Simulation summary

Ag6Zn7 (I4/mmm)
functional: GGA-PBEsol
shear elastic modulus: 26 GPa
E: 73 GPa

Pt3Au2 (R-3m, no. 166)
functional: r2SCAN meta-GGA
mass density: 20.20 g cm⁻³
energy above the lowest-energy combination of other phases: 37 meV atom⁻¹
cohesive energy of the solid: 4.71 eV atom⁻¹
electronic DOS g(E_F): 1.03 per eV per atom

Ac2MnO5 (Pnma, no. 62)
functional: r2SCAN meta-GGA
magnetic moment per atom: 0.0 μB per atom

defect chalcopyrite HgGa2Te4 (I-4)
functional: strained cells' stresses (r2SCAN+rVV10)
AMSET input longitudinal modulus: 59 GPa